Calculated properties

At the RPBE energies in a Boltzmann average over cells with 0 to 3 CO level, Pd3Sn/Rh(111) under +1.5% strain at 170 °C shows a CO coverage of 0.079 ML.

According to RPBE energies in a Boltzmann average over cells with 0 to 3 CO, Ir3Sn/Ir(111) under +1% strain at 100 °C has a CO coverage of 0.47 ML.